First-principles data

At the DFT (LDA) level, monolayer AlInS₃ in the α-In₂Se₃ structure with atomic sequence S–Al–S–In–S from bottom to top (the polar form is the one with its fourfold metal below, in a form that is polar, but stacked as AbBaC, on the polar form's lattice) (remark: not checked against measurements) shows a ΔE relative to the polar phase of -6.25 meV per 5-atom cell.
According to r²SCAN+rVV10, α-In₂Se₃-type monolayer Ga₂S₂Se (S-Ga-S-Ga-Se, bottom to top) (the polar form is the one with its fourfold metal below, in a form with sixfold metals and the middle anion centred (AbCaB), on the polar form's lattice) (remark: not checked against measurements) has a ΔE relative to the polar phase of 532.78 meV per 5-atom cell.
At the DFT-PBEsol level, α-In₂Se₃-type monolayer Ga₂Se₂Te (Se-Ga-Se-Ga-Te, bottom to top) (the polar form is the one with its fourfold metal below, in a form with sixfold metals and the middle anion centred (AbCaB), on the polar form's lattice) (remark: not checked against measurements; rough, as the gap is nearly or fully closed; the gap closes away from the polar form, so it's sensitive to the k-mesh) shows a ΔE relative to the polar phase of 366.14 meV per 5-atom cell.
At the DFT-PBEsol level, α-In₂Se₃-like monolayer In₂S₃ (at +4% biaxial strain, in a form with sixfold metals and the middle anion off-centre, on the polar form's lattice) (remark: not checked against measurements) shows a ΔE relative to the polar phase of 81.47 meV per 5-atom cell.
At the r²SCAN+rVV10 level, 2D α-In₂Se₃-like GaInSSe₂ with the bottom-to-top atomic sequence Se-Ga-S-In-Se (the polar form is the one with its fourfold metal below, in a form with sixfold metals and the middle anion centred (AbCaB), on the polar form's lattice) (remark: not checked against measurements) shows a ΔE relative to the polar phase of 712.54 meV per 5-atom cell.
At the DFT-r2SCAN level, 2D α-In₂Se₃-like AlGaSe₂Te with the bottom-to-top atomic sequence Se-Al-Te-Ga-Se (the polar form is the one with its fourfold metal below, in a form that is polar, but stacked as AbBaC, on the polar form's lattice) (remark: not checked against measurements; the gap closes away from the polar form, so it's sensitive to the k-mesh; the polar form is unstable) shows a ΔE relative to the polar phase of -19.66 meV per 5-atom cell.
According to DFT (LDA), α-In₂Se₃-like monolayer Ga₂O₃ (in a form with sixfold metals and the middle anion off-centre, on the polar form's lattice) (remark: not checked against measurements) has a ΔE relative to the polar phase of 61.41 meV per 5-atom cell.
According to DFT (LDA), an α-In₂Se₃-type In₂SSe₂ monolayer ordered S-In-Se-In-Se upward (the polar form is the one with its fourfold metal below, in a form that is polar, but stacked as AbBaC, on the polar form's lattice) (remark: not checked against measurements) has a ΔE relative to the polar phase of 6.49 meV per 5-atom cell.
At the DFT-r2SCAN level, α-In₂Se₃-like monolayer Ga₂S₃ (at -1% biaxial strain, in a form with both metals fourfold, on the polar form's lattice) (remark: not checked against measurements) shows a ΔE relative to the polar phase of 94.99 meV per 5-atom cell.
At the DFT (LDA) level, 2D α-In₂Se₃-like AlGaSSe₂ with the bottom-to-top atomic sequence Se-Al-S-Ga-Se (the polar form is the one with its fourfold metal below, in a form with the polarity reversed, on its own relaxed lattice) (remark: not checked against measurements) shows a ΔE relative to the polar phase of -390.10 meV per 5-atom cell.
At the DFT (LDA) level, an α-In2Se3-type monolayer of GaInS2Se (S-Ga-Se-In-S from the bottom) (the polar form is the one with its fourfold metal below, in a form with the polarity reversed, on its own relaxed lattice) (remark: not checked against measurements) shows a ΔE relative to the polar phase of 302.28 meV per 5-atom cell.
According to r²SCAN+rVV10, 1L α-In₂Se₃ (at +2% biaxial strain, in a form with sixfold metals and the middle anion off-centre, on the polar form's lattice) (remark: not checked against measurements) has a ΔE relative to the polar phase of 56.38 meV per 5-atom cell.